Computed values

Ag$_{2}$ZnAsSe$_{2}$S$_{2}$ (space group C2, no. 5) by HSE06 (remark: doubtful: it includes the strain energy of another functional's geometry) -> E$_{mix}$ (ref. Ag$_{2}$ZnAsS$_{4}$ and Ag$_{2}$ZnAsSe$_{4}$, both I-4) 4.657 meV per atom